* Zr3Ru2Cu (Cmmm): GGA-PBEsol energy of formation -0.46 eV per atom